Relaxed structures from a DFT study of Mg on Pt's site at the top of the slip by 1/6[11-2] on (111) in Pt (Fm-3m)

They can include metastable forms and reference structures, such as a clean host or a free molecule. Learned potentials proposed many of the starting structures, and made any amorphous part.

A guest at one site (MgPt119), relaxed in r2SCAN with the slip held:
120
Lattice="8.3613 -4.8274 0 0 9.6548 0 -0.1672 1.5126 22.8473" pbc="T T T"
Pt 5.573 -1.609 1.089
Pt 1.395 0.805 1.098
Pt 4.18 0.805 1.099
Pt 6.967 0.805 1.09
Pt 0.001 3.218 1.096
Pt 2.787 3.216 1.102
Pt 5.573 3.218 1.096
Pt 1.393 5.631 1.09
Pt 4.181 5.631 1.091
Pt 6.968 5.633 1.089
Pt 0.001 8.046 1.088
Pt 2.787 8.046 1.092
Pt 4.181 -0.801 3.373
Pt 6.976 -0.809 3.359
Pt 0.004 1.607 3.373
Pt 2.788 1.609 3.394
Pt 5.57 1.606 3.375
Pt 1.397 4.022 3.375
Pt 4.176 4.021 3.377
Pt 6.959 4.019 3.359
Pt 0 6.437 3.364
Pt 2.787 6.445 3.359
Pt 5.574 6.436 3.364
Pt 1.394 8.855 3.372
Pt 6.97 -2.414 5.638
Pt 5.581 -0.005 5.632
Pt 6.966 2.414 5.639
Pt 0.001 4.828 5.641
Pt 2.786 4.835 5.635
Pt 5.573 4.826 5.641
Pt 1.393 7.243 5.638
Pt 4.181 7.241 5.64
Pt -0.007 9.651 5.629
Pt 2.788 0.002 5.672
Pt 1.396 2.413 5.673
Pt 4.178 2.412 5.677
Pt 5.558 -1.6 7.909
Pt 6.954 0.816 7.908
Pt -0.011 3.226 7.916
Pt 5.585 3.226 7.92
Pt 1.393 5.613 7.91
Pt 4.183 5.614 7.91
Pt 6.98 5.643 7.906
Pt 2.788 8.031 7.915
Pt 0.015 8.052 7.905
Pt 1.408 0.812 7.953
Pt 4.166 0.813 7.959
Pt 2.788 3.2 7.96
Pt 4.162 -0.781 10.213
Pt 6.965 -0.799 10.202
Pt 0.009 1.614 10.205
Pt 5.563 1.616 10.215
Pt 1.404 3.995 10.217
Pt 4.18 4.007 10.218
Pt 6.976 4.027 10.199
Pt 0.008 6.429 10.197
Pt 2.791 6.431 10.204
Pt 5.571 6.446 10.197
Pt 1.405 8.857 10.203
Mg 2.773 1.603 10.257
Pt 5.395 -1.713 12.54
Pt 8.191 -1.713 12.54
Pt 1.231 0.71 12.516
Pt 4.037 0.705 12.524
Pt 6.799 0.704 12.544
Pt 2.629 3.144 12.527
Pt 5.409 3.123 12.544
Pt 8.195 3.121 12.534
Pt 1.213 5.529 12.542
Pt 4.01 5.537 12.546
Pt 6.8 5.537 12.534
Pt 2.613 7.95 12.539
Pt 8.199 -3.311 14.837
Pt 4.008 -0.907 14.847
Pt 6.795 -0.9 14.84
Pt 2.623 1.513 14.818
Pt 5.405 1.517 14.847
Pt 8.192 1.516 14.846
Pt 1.22 3.925 14.85
Pt 4.016 3.923 14.849
Pt 6.807 3.93 14.838
Pt 2.618 6.334 14.842
Pt 5.409 6.337 14.846
Pt 1.231 8.756 14.837
Pt 6.801 -2.509 17.113
Pt 2.62 -0.095 17.106
Pt 5.405 -0.098 17.112
Pt 8.189 -0.094 17.118
Pt 1.227 2.317 17.109
Pt 4.011 2.316 17.111
Pt 6.801 2.321 17.116
Pt 2.619 4.73 17.116
Pt 5.411 4.73 17.118
Pt 8.197 4.732 17.106
Pt 1.227 7.144 17.113
Pt 4.013 7.139 17.117
Pt 5.407 -1.706 19.386
Pt 8.195 -1.705 19.388
Pt 1.228 0.709 19.382
Pt 4.011 0.709 19.384
Pt 6.798 0.709 19.386
Pt 2.619 3.121 19.388
Pt 5.406 3.122 19.389
Pt 8.195 3.123 19.383
Pt 1.227 5.535 19.39
Pt 4.013 5.534 19.39
Pt 6.803 5.536 19.385
Pt 2.62 7.948 19.385
Pt 8.195 -3.315 21.661
Pt 4.013 -0.901 21.659
Pt 6.801 -0.901 21.662
Pt 2.62 1.512 21.666
Pt 5.406 1.512 21.661
Pt 8.194 1.513 21.662
Pt 1.226 3.926 21.669
Pt 4.013 3.927 21.669
Pt 6.8 3.927 21.661
Pt 2.62 6.34 21.666
Pt 5.407 6.34 21.662
Pt 1.226 8.754 21.658

A guest at one site (MgPt119), relaxed in r2SCAN with the slip held:
120
Lattice="8.3613 -4.8274 0 0 9.6548 0 -0.1672 1.5126 22.8473" pbc="T T T"
Pt 5.583 -1.613 1.084
Pt 1.394 0.804 1.116
Pt 4.178 0.802 1.097
Pt 6.968 0.805 1.09
Pt 0.004 3.216 1.098
Pt 2.784 3.216 1.098
Pt 5.566 3.214 1.084
Pt 1.394 5.64 1.085
Pt 4.18 5.633 1.09
Pt 6.97 5.63 1.098
Pt -0.001 8.05 1.097
Pt 2.788 8.05 1.096
Pt 4.191 -0.81 3.359
Pt 6.969 -0.804 3.369
Pt 0.001 1.608 3.397
Pt 2.786 1.608 3.398
Pt 5.573 1.608 3.369
Pt 1.393 4.034 3.361
Pt 4.179 4.023 3.369
Pt 6.958 4.018 3.359
Pt -0.001 6.438 3.369
Pt 2.787 6.438 3.369
Pt 5.575 6.435 3.37
Pt 1.394 8.851 3.397
Pt 6.955 -2.406 5.649
Pt 5.556 0.013 5.644
Pt 4.193 2.421 5.649
Pt 6.988 2.423 5.643
Pt -0.003 4.806 5.645
Pt 2.789 4.805 5.645
Pt 5.592 4.84 5.644
Pt 1.394 7.226 5.648
Pt 4.161 7.249 5.644
Pt 2.77 0.009 5.677
Pt 1.393 2.393 5.679
Pt 0.018 9.666 5.677
Pt 5.567 -1.605 7.904
Pt 4.156 0.807 7.912
Pt 6.967 0.804 7.899
Pt 0.007 3.198 7.914
Pt 2.777 3.197 7.914
Pt 5.579 3.221 7.903
Pt 1.394 5.625 7.904
Pt 4.181 5.632 7.899
Pt 6.992 5.636 7.912
Pt 0.014 8.064 7.911
Pt 2.773 8.062 7.912
Mg 1.399 0.807 7.962
Pt 4.18 -0.804 10.204
Pt 6.978 -0.811 10.2
Pt -0.007 1.603 10.196
Pt 2.807 1.621 10.199
Pt 5.577 1.601 10.194
Pt 1.394 4.021 10.205
Pt 4.174 4.029 10.196
Pt 6.963 4.019 10.203
Pt -0.004 6.44 10.197
Pt 2.786 6.448 10.199
Pt 5.575 6.431 10.196
Pt 1.384 8.848 10.194
Pt 5.411 -1.706 12.538
Pt 1.223 0.706 12.526
Pt 4.011 0.704 12.545
Pt 6.799 0.711 12.54
Pt 2.614 3.121 12.548
Pt 5.404 3.119 12.535
Pt 8.193 3.121 12.546
Pt 1.228 5.54 12.54
Pt 4.015 5.532 12.54
Pt 6.799 5.535 12.546
Pt 8.196 -1.694 12.553
Pt 2.63 7.945 12.551
Pt 8.197 -3.316 14.842
Pt 4.018 -0.903 14.849
Pt 6.803 -0.902 14.845
Pt 2.616 1.511 14.842
Pt 5.403 1.512 14.84
Pt 8.194 1.515 14.843
Pt 4.011 3.924 14.843
Pt 6.796 3.924 14.844
Pt 2.621 6.342 14.844
Pt 5.41 6.339 14.842
Pt 1.227 8.756 14.84
Pt 1.227 3.931 14.852
Pt 6.802 -2.511 17.116
Pt 2.619 -0.096 17.113
Pt 5.407 -0.097 17.113
Pt 8.194 -0.095 17.117
Pt 1.226 2.318 17.117
Pt 4.012 2.317 17.115
Pt 6.799 2.316 17.11
Pt 2.62 4.732 17.116
Pt 5.407 4.73 17.112
Pt 8.194 4.731 17.112
Pt 1.226 7.145 17.112
Pt 4.016 7.143 17.113
Pt 5.407 -1.706 19.386
Pt 8.194 -1.706 19.394
Pt 1.226 0.708 19.39
Pt 4.013 0.708 19.386
Pt 6.8 0.708 19.384
Pt 2.62 3.122 19.393
Pt 5.407 3.122 19.385
Pt 8.194 3.122 19.383
Pt 1.226 5.535 19.388
Pt 4.014 5.535 19.384
Pt 6.801 5.535 19.386
Pt 2.619 7.95 19.383
Pt 8.195 -3.315 21.669
Pt 4.012 -0.901 21.659
Pt 6.801 -0.901 21.665
Pt 2.619 1.513 21.669
Pt 5.407 1.514 21.66
Pt 8.194 1.512 21.66
Pt 1.226 3.924 21.67
Pt 4.013 3.927 21.664
Pt 6.802 3.927 21.659
Pt 2.62 6.339 21.66
Pt 5.407 6.341 21.661
Pt 1.226 8.753 21.664

A guest at one site (MgPt119), relaxed in r2SCAN with the slip held:
120
Lattice="8.3613 -4.8274 0 0 9.6548 0 -0.1672 1.5126 22.8473" pbc="T T T"
Pt 5.576 -1.611 1.095
Pt 1.393 0.804 1.116
Pt 4.194 0.798 1.081
Pt 6.97 0.805 1.095
Pt 0.001 3.217 1.116
Pt 2.787 3.218 1.116
Pt 5.573 3.217 1.095
Pt 1.394 5.646 1.084
Pt 4.178 5.633 1.095
Pt 6.954 5.625 1.082
Pt -0.002 8.047 1.094
Pt 2.788 8.048 1.094
Pt 4.164 -0.798 3.374
Pt 6.957 -0.798 3.376
Pt 0.012 1.617 3.393
Pt 2.775 1.617 3.392
Pt 5.56 1.619 3.375
Pt 1.394 4.008 3.395
Pt 4.192 4.03 3.376
Pt 6.984 4.029 3.375
Pt -0.003 6.419 3.376
Pt 2.789 6.42 3.376
Pt 5.588 6.447 3.376
Pt 1.393 8.837 3.375
Pt 6.993 -2.414 5.641
Pt 2.775 0.022 5.64
Pt 5.575 -0.001 5.642
Mg 1.394 2.413 5.642
Pt 4.156 2.414 5.641
Pt 6.967 2.413 5.643
Pt 0.013 4.806 5.642
Pt 2.775 4.808 5.642
Pt 5.574 4.827 5.643
Pt 1.393 7.242 5.642
Pt 4.181 7.242 5.643
Pt 0.011 9.675 5.64
Pt 5.589 -1.62 7.905
Pt 1.395 0.821 7.882
Pt 4.192 0.798 7.902
Pt 6.985 0.798 7.905
Pt 0.015 3.211 7.885
Pt 2.772 3.21 7.885
Pt 5.559 3.207 7.905
Pt 1.393 5.645 7.904
Pt 4.163 5.625 7.906
Pt 6.957 5.626 7.902
Pt -0.003 8.064 7.905
Pt 2.79 8.063 7.904
Pt 4.167 -0.805 10.208
Pt 6.943 -0.793 10.222
Pt 0.004 1.612 10.182
Pt 2.785 1.612 10.183
Pt 5.568 1.616 10.209
Pt 1.395 4.021 10.186
Pt 4.208 4.038 10.222
Pt 6.981 4.024 10.207
Pt -0.006 6.425 10.211
Pt 2.79 6.427 10.211
Pt 5.581 6.446 10.208
Pt 1.391 8.824 10.22
Pt 8.195 -1.707 12.536
Pt 1.228 0.71 12.534
Pt 4.012 0.711 12.539
Pt 2.62 3.12 12.533
Pt 1.226 5.531 12.545
Pt 6.803 5.538 12.541
Pt 5.404 -1.704 12.55
Pt 6.798 0.71 12.556
Pt 5.408 3.124 12.553
Pt 8.195 3.121 12.551
Pt 4.014 5.535 12.555
Pt 2.62 7.946 12.554
Pt 8.196 -3.315 14.841
Pt 4.016 -0.901 14.846
Pt 6.806 -0.903 14.848
Pt 2.619 1.513 14.84
Pt 5.406 1.511 14.847
Pt 1.226 3.926 14.845
Pt 4.008 3.925 14.848
Pt 6.798 3.927 14.846
Pt 5.408 6.339 14.847
Pt 1.226 8.757 14.845
Pt 8.195 1.514 14.851
Pt 2.619 6.341 14.85
Pt 6.802 -2.511 17.114
Pt 2.62 -0.096 17.111
Pt 5.408 -0.097 17.113
Pt 8.194 -0.096 17.121
Pt 1.227 2.317 17.116
Pt 4.012 2.317 17.114
Pt 6.8 2.317 17.116
Pt 2.619 4.731 17.12
Pt 5.406 4.73 17.114
Pt 8.194 4.731 17.112
Pt 1.226 7.145 17.116
Pt 4.014 7.144 17.116
Pt 5.407 -1.705 19.386
Pt 8.195 -1.705 19.392
Pt 1.226 0.709 19.387
Pt 4.012 0.708 19.384
Pt 6.8 0.707 19.39
Pt 2.619 3.122 19.392
Pt 5.407 3.123 19.385
Pt 8.194 3.121 19.385
Pt 1.226 5.534 19.393
Pt 4.014 5.535 19.39
Pt 6.802 5.535 19.384
Pt 2.62 7.949 19.385
Pt 8.194 -3.311 21.666
Pt 4.013 -0.901 21.662
Pt 6.803 -0.903 21.667
Pt 2.62 1.516 21.666
Pt 5.414 1.508 21.655
Pt 8.197 1.511 21.667
Pt 1.226 3.926 21.681
Pt 4.011 3.925 21.667
Pt 6.801 3.926 21.662
Pt 2.617 6.339 21.667
Pt 5.4 6.336 21.655
Pt 1.226 8.762 21.655

A guest at one site (MgPt119), relaxed in r2SCAN with the slip held:
120
Lattice="8.3613 -4.8274 0 0 9.6548 0 -0.1672 1.5126 22.8473" pbc="T T T"
Pt 5.559 -1.603 1.099
Pt 8.351 -1.603 1.1
Pt 1.405 0.812 1.117
Pt 4.169 0.812 1.117
Pt 6.954 0.814 1.099
Pt 2.787 3.205 1.118
Pt 5.584 3.224 1.1
Pt 1.391 5.615 1.1
Pt 4.183 5.616 1.1
Pt 6.981 5.642 1.099
Pt 2.787 8.033 1.1
Pt 0.015 8.052 1.099
Pt 4.17 -0.785 3.368
Pt 6.969 -0.804 3.369
Pt 0.026 1.609 3.368
Mg 2.787 1.607 3.363
Pt 5.548 1.608 3.368
Pt 1.406 4.003 3.369
Pt 4.168 4.003 3.369
Pt 6.967 4.023 3.369
Pt -0.001 6.437 3.37
Pt 2.787 6.438 3.37
Pt 5.576 6.437 3.37
Pt 1.405 8.87 3.368
Pt 6.984 -2.424 5.635
Pt 2.787 0.015 5.614
Pt 5.586 -0.006 5.634
Pt 1.408 2.405 5.615
Pt 4.166 2.405 5.614
Pt 6.952 2.403 5.635
Pt 0.017 4.821 5.636
Pt 2.787 4.84 5.635
Pt 5.557 4.821 5.636
Pt 1.391 7.259 5.636
Pt 4.184 7.259 5.636
Pt -0.012 9.648 5.634
Pt 5.573 -1.609 7.907
Pt 1.394 0.804 7.888
Pt 4.181 0.805 7.887
Pt 6.967 0.806 7.908
Pt -0.01 3.224 7.922
Pt 2.788 3.218 7.888
Pt 5.584 3.225 7.92
Pt 1.393 5.631 7.909
Pt 4.181 5.631 7.908
Pt 6.968 5.633 7.908
Pt 0.001 8.045 7.907
Pt 2.787 8.034 7.92
Pt 4.176 -0.804 10.206
Pt 6.958 -0.798 10.218
Pt 0.002 1.612 10.207
Pt 2.787 1.609 10.193
Pt 5.572 1.613 10.207
Pt 1.391 4.019 10.208
Pt 4.183 4.02 10.208
Pt 6.977 4.027 10.217
Pt 0.001 6.436 10.208
Pt 2.789 6.426 10.219
Pt 5.575 6.437 10.208
Pt 1.396 8.85 10.206
Pt 5.409 -1.705 12.546
Pt 1.227 0.708 12.543
Pt 4.014 0.708 12.542
Pt 6.802 0.707 12.547
Pt 2.62 3.121 12.545
Pt 8.192 3.122 12.546
Pt 1.227 5.536 12.55
Pt 6.799 5.536 12.548
Pt 2.62 7.95 12.549
Pt 8.196 -1.707 12.551
Pt 5.405 3.121 12.55
Pt 4.012 5.536 12.55
Pt 8.195 -3.316 14.847
Pt 4.014 -0.9 14.844
Pt 6.802 -0.901 14.847
Pt 2.62 1.512 14.848
Pt 5.406 1.512 14.846
Pt 8.194 1.513 14.845
Pt 6.799 3.926 14.846
Pt 2.62 6.34 14.849
Pt 5.407 6.34 14.845
Pt 1.227 8.755 14.844
Pt 1.227 3.926 14.852
Pt 4.012 3.926 14.852
Pt 6.8 -2.51 17.114
Pt 2.62 -0.095 17.116
Pt 5.405 -0.097 17.112
Pt 8.194 -0.097 17.117
Pt 1.227 2.318 17.12
Pt 4.013 2.318 17.12
Pt 6.801 2.317 17.113
Pt 2.62 4.73 17.12
Pt 5.407 4.731 17.117
Pt 8.196 4.73 17.113
Pt 1.226 7.144 17.113
Pt 4.014 7.144 17.113
Pt 5.406 -1.706 19.387
Pt 8.196 -1.708 19.392
Pt 1.226 0.712 19.391
Pt 4.014 0.712 19.391
Pt 6.807 0.703 19.379
Pt 2.62 3.122 19.405
Pt 5.405 3.12 19.391
Pt 8.194 3.122 19.386
Pt 1.229 5.534 19.391
Pt 4.011 5.534 19.391
Pt 6.794 5.531 19.38
Pt 2.62 7.958 19.379
Pt 8.182 -3.322 21.652
Pt 4.015 -0.899 21.665
Pt 6.802 -0.903 21.665
Pt 2.62 1.512 21.686
Pt 5.42 1.506 21.652
Pt 8.196 1.513 21.665
Pt 1.228 3.926 21.686
Pt 4.012 3.925 21.686
Pt 6.799 3.925 21.665
Pt 5.404 6.341 21.665
Pt 2.62 6.354 21.653
Pt 1.224 8.755 21.665

A guest at one site (MgPt119), relaxed in r2SCAN with the slip held:
120
Lattice="8.3613 -4.8274 0 0 9.6548 0 -0.1672 1.5126 22.8473" pbc="T T T"
Pt 5.575 -1.609 1.093
Mg 1.394 0.806 1.091
Pt 4.157 0.804 1.092
Pt 6.967 0.804 1.093
Pt 0.012 3.198 1.094
Pt 2.775 3.198 1.094
Pt 5.574 3.218 1.093
Pt 1.393 5.632 1.094
Pt 4.181 5.632 1.093
Pt 6.992 5.631 1.093
Pt 0.012 8.065 1.092
Pt 2.775 8.066 1.092
Pt 0.013 1.601 3.343
Pt 2.774 1.601 3.343
Pt 1.393 8.864 3.342
Pt 4.191 -0.811 3.361
Pt 6.984 -0.811 3.363
Pt 5.56 1.599 3.362
Pt 1.394 4.035 3.362
Pt 4.165 4.017 3.363
Pt 6.957 4.016 3.362
Pt 5.589 6.427 3.363
Pt -0.003 6.453 3.363
Pt 2.79 6.454 3.363
Pt 2.785 0 5.619
Pt 5.573 0.002 5.639
Pt 1.394 2.413 5.619
Pt 6.969 2.414 5.639
Pt -0.001 4.826 5.64
Pt 2.788 4.826 5.64
Pt 5.576 4.829 5.639
Pt 4.18 7.241 5.639
Pt 0.001 9.655 5.619
Pt 6.957 -2.407 5.652
Pt 4.191 2.42 5.651
Pt 1.394 7.227 5.651
Pt 5.566 -1.605 7.918
Pt 1.394 0.805 7.895
Pt 4.177 0.807 7.906
Pt 6.968 0.804 7.91
Pt 0 3.215 7.908
Pt 2.787 3.215 7.908
Pt 5.582 3.223 7.917
Pt 1.393 5.623 7.917
Pt 4.181 5.632 7.91
Pt 6.971 5.634 7.906
Pt 0.004 8.047 7.906
Pt 2.784 8.047 7.906
Pt 4.18 -0.804 10.207
Pt 6.967 -0.805 10.213
Pt 0 1.61 10.208
Pt 2.788 1.611 10.207
Pt 5.575 1.608 10.21
Pt 1.394 4.023 10.211
Pt 4.181 4.023 10.212
Pt 6.967 4.021 10.207
Pt 0 6.436 10.211
Pt 2.786 6.436 10.21
Pt 5.574 6.436 10.21
Pt 1.393 8.853 10.205
Pt 5.408 -1.705 12.547
Pt 1.226 0.706 12.55
Pt 4.014 0.708 12.544
Pt 6.801 0.709 12.548
Pt 5.406 3.122 12.547
Pt 8.194 3.123 12.544
Pt 1.226 5.535 12.549
Pt 4.013 5.536 12.548
Pt 6.8 5.536 12.546
Pt 2.62 7.95 12.544
Pt 8.195 -1.707 12.552
Pt 2.619 3.12 12.55
Pt 4.013 -0.901 14.844
Pt 6.803 -0.902 14.849
Pt 5.406 1.514 14.844
Pt 8.193 1.513 14.845
Pt 4.011 3.926 14.848
Pt 6.801 3.926 14.844
Pt 2.621 6.34 14.845
Pt 5.408 6.341 14.845
Pt 1.226 8.754 14.847
Pt 8.195 -3.315 14.851
Pt 2.619 1.512 14.851
Pt 1.226 3.925 14.853
Pt 6.803 -2.512 17.119
Pt 2.62 -0.093 17.119
Pt 5.414 -0.102 17.107
Pt 8.197 -0.098 17.12
Pt 1.226 2.318 17.133
Pt 4.011 2.315 17.119
Pt 6.801 2.317 17.114
Pt 2.617 4.73 17.119
Pt 5.4 4.726 17.107
Pt 8.194 4.735 17.119
Pt 4.013 7.144 17.114
Pt 1.226 7.154 17.107
Pt 5.408 -1.708 19.39
Pt 8.195 -1.706 19.41
Pt 1.226 0.709 19.41
Pt 4.025 0.701 19.377
Pt 6.802 0.708 19.389
Pt 2.619 3.122 19.41
Pt 5.406 3.12 19.389
Pt 8.193 3.123 19.389
Pt 1.226 5.549 19.377
Pt 4.012 5.535 19.389
Pt 6.789 5.529 19.377
Pt 2.621 7.951 19.389
Pt 3.998 -0.895 21.669
Pt 6.791 -0.895 21.671
Pt -0.155 1.519 21.689
Pt 2.608 1.519 21.689
Pt 5.394 1.523 21.669
Pt 8.192 1.496 21.67
Pt 1.226 3.912 21.689
Pt 4.023 3.933 21.671
Pt 6.816 3.933 21.669
Pt 2.622 6.323 21.67
Pt 5.421 6.35 21.669
Pt 1.226 8.741 21.67
